CCH$_{2}$CH$_{2}$C_ads on ruthenium (0001)
functional: rev-vdW-DF2
d$_{min}$(C–Ru), adsorbate C to surface Ru: 2.01 Å
longest carbon-carbon bond length in the adsorbate: 1.57 Å
C–H bond length in the adsorbate: 1.10 Å